Simulation summary

Q: What does DFT-HSE06 give for Co substituting for Fe in Zr4FeNi in I422 (1 in 4)?
A: The substitution energy is -1.02 eV.